RbKS (Pnma), Cl on the S site by r²SCAN+rVV10 with HSE06 band edges => (+/0) defect level above the top of the valence band 3.33 eV, (+/0) defect level below the bottom of the conduction band 0.08 eV